First-principles data

* Ir₂O₂F₃ (space group C2/c, monoclinic): r²SCAN averaged Ir self-IFC 614 N/m, averaged O self-IFC 321 N/m, averaged F self-IFC 161 N/m
* La₃LuBeS₇ (space group P6₃, hexagonal): r²SCAN averaged La self-IFC 107 N/m, averaged Lu self-IFC 186 N/m, averaged Be self-IFC 106 N/m, averaged S self-IFC 105 N/m
* AgZnF₄ (space group P2₁/c, monoclinic): r²SCAN averaged Ag self-IFC 208 N/m, averaged Zn self-IFC 163 N/m, averaged F self-IFC 98 N/m
* Ti₂Pt₂GaSb (space group I4̄2d, tetragonal): r²SCAN averaged Ti self-IFC 169 N/m, averaged Pt self-IFC 202 N/m, averaged Ga self-IFC 127 N/m, averaged Sb self-IFC 198 N/m
* CsAuTe (space group Pmma, orthorhombic): r²SCAN+rVV10 averaged Cs self-IFC 24 N/m, averaged Au self-IFC 95 N/m, averaged Te self-IFC 99 N/m
* Ba(OCN)I (space group Pnma, orthorhombic): r²SCAN averaged Ba self-IFC 69 N/m, averaged C self-IFC 970 N/m, averaged O self-IFC 447 N/m, averaged N self-IFC 570 N/m, averaged I self-IFC 35 N/m
* SrGaAs (space group Pnma, orthorhombic): r²SCAN+rVV10 averaged Sr self-IFC 75 N/m, averaged Ga self-IFC 86 N/m, averaged As self-IFC 98 N/m
* Y₃(SeO₃)₄F (space group P6₃, hexagonal): r²SCAN averaged Y self-IFC 222 N/m, averaged Se self-IFC 569 N/m, averaged O self-IFC 230 N/m, averaged F self-IFC 108 N/m